{"compound": "the reaction AlH2(acac)* → AlH(acac)* + H* on Al/Ru-terminated RuAl(110)", "system": "acac: acetylacetonate", "method": "harmonic transition-state theory on r2SCAN+rVV10//rev-vdW-DF2", "remark": "the same calculation in rev-vdW-DF2 missed its lab check on barriers; the slab's lower magnetic state isn't used", "log10 of the forward rate constant in s⁻¹ at 200 °C": 12.4, "log10 of the forward rate constant in s⁻¹ at 300 °C": 12.5, "log10 of the forward rate constant in s⁻¹ at 400 °C": 12.7, "log₁₀ of the surface reaction probability per collision from the gas phase at 300 °C": 0.0}